DFT results

gaseous Mo(EtCp)2H⁺, triplet, cation of: bis(ethylcyclopentadienyl)hydridomolybdenum
functional: ωB97X-D3(BJ)
remark: a ground state's spin is unsure
highest Hirshfeld spin population on one ethylcyclopentadienyl ligand: 0.16
Hirshfeld spin population of the monatomic H ligand on the central Mo: 0.02